Simulation summary

Compound & System & Functional & Percentage released [%] \\
\hline
OFF polymorph of SiO2 under 1 bar at 355 K & feed: 10% SF6 in N2, blowdown to 0.02 bar & VASP (PBE-D3) & 30.1 \\